DFT results

Q: What does r²SCAN give for HgIn₂PbI₂Cl₂ (Cm)?
A: The avg. distance from Cl to its 2 NNs is 2.906 Å and the avg. distance from I to its 2 NNs is 3.264 Å.